Calculated properties

When electrons in ZrSe2 [R-3m] is calculated with r2SCAN with spin–orbit coupling (remark: The undoped crystal's own electrons and holes change the coefficient by 10 μV/K or more up to 10¹⁹ per cm³ at 600 K and up to 10¹⁹ at 900 K, and the second set's often at heavier doping and lower temperature too. Those values hang on the gap, and on giving electrons and holes the same relaxation time. r2SCAN usually makes a gap too narrow. HSE06 gives these bands a gap of 0.71 eV), the highest power factor normalised by the relaxation time at 300 K is 14 ×10¹⁰ W/(m K² s), the highest power factor normalised by the relaxation time at 600 K is 40 ×10¹⁰ W/(m K² s) and the highest power factor normalised by the relaxation time at 900 K is 73 ×10¹⁰ W/(m K² s). We ran r2SCAN with spin–orbit coupling on holes in Pt3In7 [Im-3m] (remark: The undoped crystal's own electrons and holes change the coefficient by 10 μV/K or more up to 10²¹ per cm³ at 300 K, up to 10²¹ at 600 K and up to 10²¹ at 900 K, and the second set's often at heavier doping and lower temperature too. Those values, of which some even have their sign reversed, hang on the overlap, and on giving electrons and holes the same relaxation time. HSE06 gives these bands no gap) and found that its highest power factor normalised by the relaxation time at 300 K is 0.0092 ×10¹⁰ W/(m K² s). We ran r2SCAN with spin–orbit coupling on electrons in the conduction band of defect chalcopyrite cadmium indium telluride and found that its peak thermoelectric power factor per relaxation time at 300 K for a thermopower magnitude of 100 μV/K or more is 1.4 ×10¹⁰ W/(m K² s) and its peak thermoelectric power factor per relaxation time at 600 K for a thermopower magnitude of 100 μV/K or more is 26 ×10¹⁰ W/(m K² s). When p-type carriers in Na$_2$[B(OH)$_4$]Cl [No. 129] is calculated with r2SCAN with spin–orbit coupling (remark: The holes are so heavy that they may hop rather than move in bands, which the calculation assumes), the highest power factor normalised by the relaxation time at 300 K is 12 ×10¹⁰ W/(m K² s), the highest power factor normalised by the relaxation time at 600 K is 18 ×10¹⁰ W/(m K² s) and the highest power factor normalised by the relaxation time at 900 K is 18 ×10¹⁰ W/(m K² s). We ran r2SCAN with spin–orbit coupling on electrons in the conduction band of iron trigallide [No. 136] (remark: The undoped crystal's own electrons and holes change the coefficient by 10 μV/K or more up to 10¹⁹ per cm³ at 600 K and up to 10²⁰ at 900 K, and the second set's often at heavier doping and lower temperature too. Those values hang on the gap, and on giving electrons and holes the same relaxation time. HSE06 gives these bands a gap of 0.94 eV) and found that its highest power factor normalised by the relaxation time at 300 K is 10 ×10¹⁰ W/(m K² s), its highest power factor normalised by the relaxation time at 600 K is 28 ×10¹⁰ W/(m K² s) and its highest power factor normalised by the relaxation time at 900 K is 40 ×10¹⁰ W/(m K² s). When p-type carriers in SrB$_2$S$_4$ [No. 148] is calculated with HSE06 with spin–orbit coupling, the highest power factor normalised by the relaxation time at 300 K is 14 ×10¹⁰ W/(m K² s), the highest power factor normalised by the relaxation time at 600 K is 21 ×10¹⁰ W/(m K² s) and the highest power factor normalised by the relaxation time at 900 K is 23 ×10¹⁰ W/(m K² s). We ran r2SCAN with spin–orbit coupling on holes in TlBr2 [Pnna] and found that its highest power factor normalised by the relaxation time at 300 K is 6.8 ×10¹⁰ W/(m K² s), its highest power factor normalised by the relaxation time at 600 K is 7.4 ×10¹⁰ W/(m K² s) and its highest power factor normalised by the relaxation time at 900 K is 6.9 ×10¹⁰ W/(m K² s). When p-type carriers in Ag$_2$SiTe$_3$ [No. 9] is calculated with r2SCAN with spin–orbit coupling (remark: The undoped crystal's own electrons and holes change the coefficient by 10 μV/K or more up to 10¹⁸ per cm³ at 600 K and up to 10¹⁹ at 900 K, and the second set's often at heavier doping and lower temperature too. Those values hang on the gap, and on giving electrons and holes the same relaxation time. r2SCAN usually makes a gap too narrow. HSE06 gives these bands a gap of 0.94 eV), the highest power factor normalised by the relaxation time at 300 K is 8.4 ×10¹⁰ W/(m K² s), the highest power factor normalised by the relaxation time at 600 K is 21 ×10¹⁰ W/(m K² s) and the highest power factor normalised by the relaxation time at 900 K is 30 ×10¹⁰ W/(m K² s).